{"compound": "combined attack of HF and H3O⁺ on an In(OH)F(H2O)-NHIn(OH)2(H2O) cluster representing InN with In–N bond rupture in aqueous medium", "system": "3 further explicit waters, etchant at 1 mol/L, its parts already together, a path on which the metal first binds the new group", "method": "B3LYP-D4/C-PCM", "remark": "this method missed its lab check; the metal has fewer neighbors than in many solids, so may react far more easily than its film; the metal may hold too few waters; ωB97M-V's barriers on metals are below measured ones; forms with a further bridge, which can be much lower, were left out", "Gibbs energy change at 25 °C on going from the structure at the foot of the ωB97M-V barrier to the one at its top [kJ mol⁻¹]": 95.3}
{"compound": "Si(OH)3–SbH2 cluster model of Sb-doped silicon with its Si–Sb bond cleaved by HF2⁻ in aqueous solution", "system": "3 further explicit waters, etchant at 1 mol/L, associative path", "method": "B3LYP-D4/C-PCM", "remark": "this method missed its lab check", "Gibbs energy change at 25 °C on going from the structure at the foot of the ωB97M-V barrier to the one at its top [kJ mol⁻¹]": 60.1}
{"compound": "aqueous InF2(H2O)-NHIn(OH)2(H2O) + H3PO4 reaction (In–N cleavage, InN cluster model)", "system": "3 further explicit waters, etchant at 1 mol/L, a path on which the metal first binds the new group", "method": "B3LYP-D4/C-PCM", "remark": "this method missed its lab check; the metal has fewer neighbors than in many solids, so may react far more easily than its film; the metal may hold too few waters; ωB97M-V's barriers on metals are below measured ones; forms with a further bridge, which can be much lower, were left out", "Gibbs energy change at 25 °C on going from the structure at the foot of the ωB97M-V barrier to the one at its top [kJ mol⁻¹]": 70.0}
{"compound": "oxidation of the Si-Si bond of SiH-Si by H2O2 with HCl in water, at a corner of a ten-atom silicon cage capped with H as on a (111) face (cluster model)", "system": "3 further explicit waters, etchant at 1 mol/L, its parts already together, one-step oxidation", "method": "B3LYP-D4/C-PCM", "remark": "this method missed its lab check", "Gibbs energy change at 25 °C on going from the structure at the foot of the ωB97M-V barrier to the one at its top [kJ mol⁻¹]": 130.8}